[HSE06 hybrid DFT] Sn2GeS2Se4, two-dimensional crystal (remark: doubtful: it includes the strain energy of another functional's geometry): mixing enthalpy ΔH_mix with respect to Sn3S2Se4 and Ge3S2Se4 in the same 2D structure = 5.260 meV atom⁻¹
[HSE06 hybrid DFT] SnGe5S4Se8, two-dimensional crystal (remark: doubtful: it includes the strain energy of another functional's geometry): mixing enthalpy ΔH_mix with respect to Sn3S2Se4 and Ge3S2Se4 in the same 2D structure = -10.71 meV atom⁻¹